Computed values

C3H4KN7O (P21); HSE06; calculated band gap Eg: 5.26 eV
tetragonal PmZnSbO (P4/nmm); HSE06 (remark: 4f levels left out); calculated band gap Eg: 0.88 eV
cubic PaIrSn (F-43m); HSE06; calculated band gap Eg: 0.89 eV
tetragonal RbK₂TaSe₄ (I-42m); HSE06; calculated band gap Eg: 2.81 eV
tetragonal CrF₃ (P4/mbm); HSE06; calculated band gap Eg: 5.07 eV
triclinic MnC₆O₆N₂H₆S₂F₆ (P-1); HSE06; calculated band gap Eg: 5.76 eV
monoclinic CsK₃U₂Te₆ (C2/m); HSE06; calculated band gap Eg: 1.89 eV
monoclinic Ba₃Gd₂MoO₉ (C2/c); r2SCAN; calculated band gap Eg: 2.42 eV
monoclinic Li₃InBr₆ (C2/c); HSE06; calculated band gap Eg: 3.91 eV
FrNdSe2 (R-3m); r2SCAN+rVV10 (remark: 4f levels left out); calculated band gap Eg: 2.08 eV
hexagonal SrIr₄Ga₆ (P-6m2); r2SCAN; calculated band gap Eg: 0.00 eV
hexagonal LiTbGe (P-62m); HSE06 (remark: 4f levels left out); calculated band gap Eg: 0.00 eV